{"compound": "beta-FeSi2", "method": "mTASK", "computed largest energy gap near the Fermi level [eV]": 1.221, "computed highest occupied to lowest unoccupied eigenvalue gap [eV]": 1.221, "lab value": "band gap = 0.85 eV (β, direct, approximate)"}
{"compound": "Ta2W", "system": "slab cut parallel to the (110) plane, ~9 Å thick ({611} of the parent cubic lattice)", "method": "r2SCAN", "workfunction [eV]": 3.77}
{"compound": "NbW3Mo8", "space_group": "Cmmm", "system": "(010) face, 4.7 Å thin film", "method": "r2SCAN", "DOS near EF (about ±0.2 eV) [states/eV per atom]": 1.551}
{"compound": "MnFeGa12", "space_group": "Amm2", "method": "r2SCAN", "a-axis length [angstrom]": 8.931, "b lattice parameter [angstrom]": 7.400, "unit-cell edge length c [angstrom]": 6.490}
{"compound": "CuIn2Se3Cl", "space_group": "Cm", "method": "PBEsol", "Voigt–Reuss–Hill shear modulus [GPa]": 12.67, "Hill-averaged Young's modulus [GPa]": 32.39, "polycrystalline Poisson's ratio ν (Hill average)": 0.279, "longitudinal wave velocity of the polycrystalline aggregate [km s⁻¹]": 2.877, "polycrystalline shear wave velocity [km s⁻¹]": 1.594}
{"compound": "B2 VRu", "space_group": "Pm-3m", "system": "(110) surface, 8.4 Å film", "method": "r²SCAN+SOC", "γ_surf [J m-2]": 2.45}
{"compound": "PtPd6Ag", "space_group": "P4/mmm", "method": "SOGGA11", "DOS near EF (about ±0.4 eV) [states/eV per atom]": 1.478}
{"compound": "hexagonal Ga2S3", "system": "C substituting for S (site 3 of 3), 1/18 substitution", "method": "mBEEF", "net μ_spin per cell [μB]": 2, "largest atomic spin magnetic moment [μB]": 0.866}
{"compound": "MgCd3Zn2S6", "space_group": "P31m", "system": "(10-10) surface, 17.9 Å film", "method": "r²SCAN+D4", "γ_surf [J m-2]": 0.50}
{"compound": "RuRh4Ni", "space_group": "Pm", "method": "PBEsol", "DOS near EF (about ±0.4 eV) [states/eV per atom]": 1.500, "spin polarization ratio near the Fermi energy [%]": -2.40, "largest atomic spin magnetic moment [μB]": 0.363}
{"compound": "La3Zn2Sn2", "space_group": "Immm", "system": "(100) face, 8.9 Å thin film", "method": "r2SCAN", "DOS near EF (about ±0.2 eV) [states/eV per atom]": 1.042}
{"compound": "AuIn2", "space_group": "Fm-3m", "system": "Ti substituting for Au, 1/8 substitution", "method": "r2SCAN", "a-axis length [angstrom]": 6.580, "average distance from the impurity site to the 8 nearest atoms [angstrom]": 2.833, "atomic volume change ΔΩ/Ω0 [%]": 0.295}
{"compound": "CoCuAl", "space_group": "F-43m", "system": "Li substituting for Cu, 1/16 substitution", "method": "PBEsol+DMFT", "largest long-lived d-shell local moment in the paramagnetic state [μB]": 0.697, "largest instantaneous d-shell moment m_inst [μB]": 1.550}
{"compound": "Sr2CaAg6", "space_group": "P6/mmm", "method": "r2SCAN", "DOS near EF (about ±0.2 eV) [states/eV per atom]": 0.347}
{"compound": "spinel CdIn2O4", "space_group": "Fd-3m", "method": "r²SCAN-L", "computed largest energy gap near the Fermi level [eV]": 1.295, "computed highest occupied to lowest unoccupied eigenvalue gap [eV]": 1.295}
{"compound": "alpha-Cu3V2O8", "space_group": "P-1", "method": "r2SCAN", "largest atomic spin magnetic moment [μB]": 0.687}